Calculated properties

Calculations on Mg3Zn2CdCl6 in C2/m with PET-OMat-S (machine-learned potential) yield a ΔH_f of -1.3 eV atom⁻¹. With LDA, we obtain for BaNi3Ag2 in P6/mmm (remark: doubtful: it includes the strain energy of another functional's geometry) a ΔH_f of 0.1 eV atom⁻¹. With r²SCAN, we obtain for wurtzite BeTe (under an applied pressure of 1 GPa) a theoretical E_g (direct) of 3.240 eV. In the lab, BeTe (F-43m) at ambient pressure shows a smallest direct gap of 4.2 eV. Calculations on ZrHf2Mo in P4/mmm with vdW-DF3-opt1 yield an electronic density of states near the Fermi level (within about 0.2 eV) of 1.478 states/eV per atom and a Fermi-surface average of v_F of 3.569 10⁵ m/s. Calculations on VRhCo4 in F-43m with r2SCAN+rVV10 (remark: doubtful) yield a ΔH_f of -0.1 eV atom⁻¹. With r2SCAN+D3(BJ), we obtain for ordered Zr0.5Ti0.5S2 in P-3m1 (-0.75% isotropic strain within the (0001) plane) an ε_zz (z normal to the (0001) plane) of 0.321 %. Calculations on Sr2TaNbF14 in Pm (+0.75% isotropic strain within the (001) plane) with GLLB-SC yield a theoretical band gap of 8.3 eV. Calculations on Zr2Co2BiSb in P-4m2 (2/2 superlattice) with HSE yield a theoretical band gap of 1.4 eV.